crystal; system; functional; Δr(B) from the lattice site, q = 0 [Å]
4H-silicon carbide; B_{Si}, on the 2b site with 4 C neighbours at a mean 1.89 Å; hybrid DFT (HSE06); 0.30